crystal, system, method, remark, "5-cell median of log₁₀ permeability at 25 °C in the dilute limit, with permeability in mol·m/(m²·s·Pa)", "5-cell median of log₁₀ permeability at 200 °C in the dilute limit, with permeability in mol·m/(m²·s·Pa)", "5-cell median of log₁₀ permeability at 400 °C in the dilute limit, with permeability in mol·m/(m²·s·Pa)"
a-SiOCN containing 11 at.% H (Si40O40N18C10H14 cell), one N2 molecule, transition-state theory on rev-vdW-DF2 on r2SCAN+rVV10 geometries, "not checked against measurements; the glass is a bond-switching model; for the intact gas, which may also react with the glass; uncertain by an order of magnitude or more; a real film may be far more permeable", -32.2, -25.8, -22.5